Calculated properties

[r2SCAN+rVV10] ULMOF-2 (dilithium biphenyldicarboxylate): lattice vibrational free energy at 50 K = 189 meV per atom, lattice vibrational free energy at 100 K = 188 meV per atom, lattice vibrational free energy at 200 K = 183 meV per atom, lattice vibrational free energy at 298 K = 175 meV per atom, lattice vibrational free energy at 600 K = 130 meV per atom, lattice vibrational free energy at 1000 K = 32 meV per atom
[r2SCAN+SOC] ordered Sn₀.₇₅Ge₀.₂₅O₂ (Immm): intrinsic Seebeck coefficient at 900 K = -805 μV/K
[r2SCAN+SOC] As2Se2S (R3m) (remark: The undoped crystal's own electrons and holes change the coefficient by 10 μV/K or more up to 10¹⁸ per cm³ at 600 K and up to 10¹⁹ at 900 K, and the second set's often at heavier doping and lower temperature too. Those values hang on the gap, and on giving electrons and holes the same relaxation time. r2SCAN usually makes a gap too narrow. HSE06 gives these bands a gap of 0.97 eV): thermopower of the undoped material at 600 K assuming DOS-proportional scattering = -512 μV/K, thermopower of the undoped material at 900 K assuming DOS-proportional scattering = -331 μV/K
[r2SCAN+rVV10 and r2SCAN] Ga₂SiTe (I4̄2d): frequency of the most intense Raman mode = 337 cm-1, percentage contribution of the strongest mode to the total integrated Raman intensity = 38, scattering efficiency per unit path length and solid angle of the strongest Raman peak = 2300 ×10⁻⁹ per cm per sr, total Raman scattering efficiency S = 6100 ×10⁻⁹ per cm per sr, ⟨ε∞⟩ = 12.21
[r2SCAN+U] Li2Ni3AsO8 (R-3), at 600 K: κL = 9.6 W/m-K, isotopically pure lattice thermal conductivity = 9.7 W/m-K, κL at 100 nm grain size = 6.7 W/m-K, thermal diffusivity due to phonons = 2.4 mm²/s, volumetric heat capacity at constant volume = 3.93 MJ/(m³ K), heat-capacity-weighted relative anharmonic linewidth (% of phonon frequency) = 1.7
[r2SCAN+rVV10] InPSeS₃ (P1), temperature: 300 K: 50% quantile of the κL-weighted phonon frequency distribution = 35 cm-1, 90% quantile of the κL-weighted phonon frequency distribution = 58 cm-1
[r2SCAN+rVV10] GaCrSe3 (Cmc21): root-mean-square displacement of gallium atoms along a at 298 K = 0.094 angstrom, rms displacement u_rms of Ga along [010] at T = 298 K = 0.118 angstrom, root mean square atomic displacement (Ga, ∥ c, 298 K) = 0.089 angstrom, root-mean-square displacement of chromium atoms along a at 298 K = 0.082 angstrom, rms displacement u_rms of Cr along [010] at T = 298 K = 0.092 angstrom, root mean square atomic displacement (Cr, ∥ c, 298 K) = 0.083 angstrom
[r2SCAN] RbZn₂(BO₃)Br₂ (R32): refractive index n⊥ for polarisation normal to c = 1.584, index of refraction for c-polarized light = 1.619